Ca3Bi2Te6 (P2/m) by r2SCAN+rVV10 → volume 34.5 Å³/atom
Be7SiN6 (R-3m) by r²SCAN → bulk modulus 215 GPa